PdCrO4 (Cmmm)
functional: r2SCAN+U
remark: without LO-TO splitting
highest Γ-point phonon frequency: 736 cm^-1